{"compound": "rhombohedral Pb2Ge3Se5", "space_group": "R-3m", "method": "PET-MAD-S 1.6 (machine-learned potential)", "formation energy [eV per atom]": -0.33}
{"compound": "AsSe2", "space_group": "R-3m", "method": "r²SCAN+D3(BJ)", "formation energy [eV per atom]": 0.00}
{"compound": "CuScOTe", "space_group": "P4/nmm", "method": "DFT (LDA)", "remark": "doubtful: it includes the strain energy of another functional's geometry", "formation energy [eV per atom]": -1.84}
{"compound": "rhombohedral TaNbSi2", "space_group": "R-3m", "method": "DFT-PBEsol", "formation energy [eV per atom]": -0.17}
{"compound": "CuGaSiSe4", "space_group": "Aem2", "method": "DFT-PBEsol", "formation energy [eV per atom]": -0.40}
{"compound": "orthorhombic PbSiCSn", "space_group": "Pmm2", "method": "PET-OMat-S (machine-learned potential)", "formation energy [eV per atom]": 0.65}
{"compound": "VTa2SiC4", "space_group": "R3m", "method": "DFT-r2SCAN", "formation energy [eV per atom]": -0.27}
{"compound": "orthorhombic SrCuO2", "space_group": "Cmmm", "method": "DFT-r2SCAN", "formation energy [eV per atom]": -1.77}
{"compound": "rhombohedral Ge5Te6", "space_group": "R-3m", "method": "rev-vdW-DF2", "formation energy [eV per atom]": -0.08}
{"compound": "Ga3B3As4P2", "space_group": "P3m1", "method": "DFT-r2SCAN", "formation energy [eV per atom]": -0.13}
{"compound": "CuHgAlSe3", "space_group": "Cm", "method": "DFT-PBEsol", "formation energy [eV per atom]": -0.45}
{"compound": "rhombohedral CaInI3", "space_group": "R3m", "method": "DFT-PBEsol", "formation energy [eV per atom]": -1.24}
{"compound": "CaCuAuSn2", "space_group": "P2/c", "method": "r²SCAN+D3(BJ)", "remark": "doubtful: it includes the strain energy of another functional's geometry", "formation energy [eV per atom]": -0.42}
{"compound": "trigonal In5Ga2ScN8", "space_group": "P3m1", "method": "MACE-MPA-0 (machine-learned potential)", "formation energy [eV per atom]": -0.27}
{"compound": "tetragonal VFe2Al", "space_group": "P4/mmm", "method": "PET-OMat-S (machine-learned potential)", "formation energy [eV per atom]": -0.36}
{"compound": "rhombohedral Y6OsO12", "space_group": "R-3", "method": "LAK", "remark": "doubtful: it includes the strain energy of another functional's geometry", "formation energy [eV per atom]": -3.41}
{"compound": "Y2CI2", "space_group": "P-3m1", "method": "r²SCAN+D3(BJ)", "formation energy [eV per atom]": -1.39}
{"compound": "Ga2SSe2", "space_group": "Cc", "method": "DFT-PBEsol", "formation energy [eV per atom]": -0.60}
{"compound": "Pb3Cd2Te5", "space_group": "R-3m", "method": "PET-MAD-S 1.6 (machine-learned potential)", "formation energy [eV per atom]": -0.48}
{"compound": "trigonal InNi8CuSn2", "space_group": "P3m1", "method": "vdW-DF-cx", "remark": "doubtful: it includes the strain energy of another functional's geometry", "formation energy [eV per atom]": -0.05}
{"compound": "monoclinic TaPtS2Se2", "space_group": "P2/m", "method": "rev-vdW-DF2", "formation energy [eV per atom]": -0.58}
{"compound": "trigonal Fe2Sn", "space_group": "P-3m1", "method": "DFT (LDA)", "formation energy [eV per atom]": 0.19}
{"compound": "rhombohedral KLiTlSb", "space_group": "R3m", "method": "DFT-PBEsol", "formation energy [eV per atom]": -0.37}
{"compound": "triclinic ScSeTe", "space_group": "P-1", "method": "DFT-HSE06", "formation energy [eV per atom]": -1.31}